Compound & Space group & Functional & Formation energy [eV per atom] \\
\hline
Hf$_{3}$Fe$_{2}$CoPt$_{6}$ & C2/m & r2SCAN & -0.81 \\
NbW$_{2}$S$_{4}$ & C2/m & r²SCAN+D3(BJ) & -0.83 \\
In$_{4}$GaN$_{5}$ & Immm & PBEsol & 0.15 \\
NbNi$_{4}$Ga & C2/m & SevenNet-0 (machine-learned potential) & -0.29 \\
Mg$_{2}$CdZn$_{3}$Te$_{6}$ & P3m1 & r2SCAN & -0.48 \\
SnGe2O6 & Ima2 & PBEsol & -1.54 \\
Ba$_{2}$Cu$_{2}$Cd$_{2}$S$_{5}$ & C2/m & PBEsol & -1.09 \\
CaHfSe3 & P-1 & PBEsol & -1.47 \\